Simulation summary

Within ωB97M-V//ωB97X-D3(BJ), the gas-phase ion-pair formation e⁻ + SeH(vinyl) → Se(vinyl)⁺ (rearranged) + H⁻ + e⁻ (remark: not checked against measurements; a ground state's spin is unsure) is found to have a thermodynamic threshold (T = 0 K) of 10.84 eV.
Within harmonic transition-state theory on r2SCAN+rVV10//rev-vdW-DF2, Ti(HF)NF* dissociation into TiNF* and HF* on the N/Ti-terminated TiN(100) surface (remark: the same calculation in rev-vdW-DF2 missed its lab check on barriers; freeing the products takes more than this barrier; a reactant or product has no intact minimum) is found to have a log10 of the forward rate coefficient in s⁻¹ at 200 °C of 8.6, a log10 of the forward rate coefficient in s⁻¹ at 300 °C of 9.3 and a log10 of the forward rate coefficient in s⁻¹ at 400 °C of 9.8.
Within DFT-r2SCAN, an O atom (bonded to 4 In at 2.09 to 2.25 Å) in amorphous In-Ga-O with In:Ga = 3:1 (defect-free, quenched sample 4) (remark: such values missed their lab check; a learned potential made the glass) is found to have a C_Q (e²qQ/h) of ¹⁷O of -3.16 MHz and a ηQ of 0.40.
Within RPBE//r2SCAN+rVV10, the etch step HBr(g) → Br (on 1 Hf) + H (on 1 O) (HBr splitting its H-Br bond, starting over Hf and O) on aminated monoclinic HfO2(001), with 3.8 bridging NH2 and 3.8 bridging OH per nm² (1.06 nm² cell) (remark: not checked against measurements; the surface is metastable, as it has a lower form) is found to have a reaction energy from the separated reactants to the product of -0.57 eV.
A surface Ru atom (bonded to H, 6 Al and 4 Ru, and to C of the adsorbate; level with the adsorbate-free surface's top heavy atom) beside reacted SiMe3(NHSiMe3) (split into C5H16NSi2 (on Ru) and CH3 (on Ru)) on bare RuAl (110) substrate (coverage 1.00 per nm²) was studied in r2SCAN ΔSCF on r2SCAN+rVV10 geometries (remark: its lab check passed, but had no case like this; other products may be lower), where its Ru 3d5/2 BE shift from the substrate signal equals 0.15 eV, its initial-state contribution to the Ru 3d5/2 core-level shift relative to the substrate peak equals 0.20 eV and its final-state contribution to the Ru 3d5/2 core-level shift relative to the substrate peak equals -0.05 eV.
the CFI2 + H⁻ channel of DEA to gaseous CHFI2 was studied in ωB97M-V//ωB97X-D3(BJ) (remark: not checked against measurements), where its thermodynamic threshold (T = 0 K) equals 3.26 eV.
Within r2SCAN+rVV10//rev-vdW-DF2, Rh(acac)3* decomposition to Rh(acac)2* and acac* over Rh(211) (acac: acetylacetonate) (remark: the same calculation in rev-vdW-DF2 missed its lab check; DFT didn't follow the whole path; the slab's lower magnetic state isn't used) is found to have an activation energy (Ea) relative to the adsorbed reactant state of 0.88 eV and an ETS − E(gas-phase reactant) of -2.61 eV.
The reaction Si-N + H2 → Si-H + H-N of one molecule with one Si-N bond in a-SiBCN (8 at.% H, Si28B24N54C8H10 supercell) (at one 1.74 Å bond picked as typical, with the attacked Si bonded to 4 N, and the leaving N to 1 B and 2 Si at angles of 116° and 121° to the bond) was studied in transition-state theory on r2SCAN+rVV10 (remark: not checked against measurements; the glass is a bond-switching model; other bonds change too; this glass's gap and easiest reactions may be those of defects; may be several orders of magnitude too high; the attacked bond doesn't fully break; no tunnelling or back reaction), where its common logarithm of the rate constant in s⁻¹ at T = 25 °C, given a molecule neighboring the bond equals -17.6 and its lg r at 25 °C (reaction frequency r per bond in s⁻¹, gas uptake equilibrated at 1 bar) equals -32.2.
the gas-phase dissociative ionization e⁻ + TiBr3 → TiBr2 + Br⁺ + 2 e⁻ was studied in ωB97M-V//ωB97X-D3(BJ) (remark: not checked against measurements), where its thermodynamic threshold (T = 0 K) equals 15.26 eV.
Within HSE06 on r2SCAN geometries, an O vacancy holding two H (charge +1; as two H on metals; the missing O was bonded to 1 In and 3 Zn; nearest metals In at 1.9 Å, Zn at 2.1 Å, Zn at 2.2 Å, Zn at 2.4 Å and In at 3.3 Å) in amorphous In-Zn-O with In:Zn = 1:3 (remark: not checked against measurements; a learned potential made the glass; the structure isn't a minimum in HSE06; this form is never the stable one in HSE06) is found to have a standard deviation of the complete electron paramagnetic resonance line shape from hyperfine coupling to indium, gallium and hydrogen nuclei of 14.1 mT, a square root of the second central moment of the full EPR spectrum due to In, Ga and H hyperfine interactions without the nucleus contributing most of 2.8 mT and an effective fraction of the ~150-atom cell over which the spin is delocalised (participation ratio) of 0.036.
An O atom (bonded to 3 In and 1 Zn; 2.61 Å from the defect) at an O vacancy (charge 0; the missing O was bonded to 3 In and 1 Ga; nearest metals Ga at 1.4 Å, In at 1.9 Å, In at 2.2 Å, In at 2.6 Å and Ga at 3.4 Å) in a-InGaZnO4 was studied in HSE06 on r2SCAN geometries (remark: such values missed their lab check; a learned potential made the glass), where its C_Q (e²qQ/h) of ¹⁷O equals 1.79 MHz.
the reaction dmap* → CH3N(CH3)CH2CH(CH2)O* + H* on Al-terminated θ-CuAl2(001) (dmap: 1-dimethylamino-2-propoxide) was studied in harmonic transition-state theory on RPBE//rev-vdW-DF2, where its log10 of the forward rate coefficient in s⁻¹ at 200 °C equals -3.4, its log10 of the forward rate coefficient in s⁻¹ at 300 °C equals -0.5 and its log10 of the forward rate coefficient in s⁻¹ at 400 °C equals 1.5.